Crystal & Symmetry & Functional & Result \\
\hline
TaTiSi4 & C2/m & r2SCAN meta-GGA & V/N 14.3 Å3/atom \\
barium metaniobate & C2/m & MACE-MPA-0 (machine-learned potential) & isotropic shear modulus μ (Hill approximation) 35.68 GPa; VRH-averaged elastic modulus E 92.61 GPa; Γ-point frequency of the computational cell's topmost phonon branch 796.1 1/cm; Poisson's ratio ν$_{H}$ in the Hill approximation 0.298; polycrystalline longitudinal sound velocity 5.121 km/s; polycrystalline shear wave velocity 2.748 km/s \\